Simulation summary

With r²SCAN with HSE06 band edges, we obtain for a S-on-Zn antisite defect in orthorhombic Hg2ZnS3 (Cmc2_1, no. 36) (remark: further charges may be stable) an E_ZPL (electron capture, initial charge +2) of 0.83 eV, a d_FC (electron capture, initial charge state +2) of 0.42 eV, an average phonon energy for electron capture in charge state +2 of 23 meV, a lower bound on the electron–phonon coupling strength (Huang–Rhys S) for electron capture at defect charge +2 of 18.5, a classical energy barrier to non-radiative electron capture by the defect in charge state +2 of 0.09 eV and a luminescence band maximum for radiative capture of an electron by the defect with charge +2 of 0.40 eV.